Compound, Symmetry, System, Functional, net magnetization [Bohr magnetons per atom]
Fe3TlSe3, P63/m, spins ferromagnetic, LDA, 0.91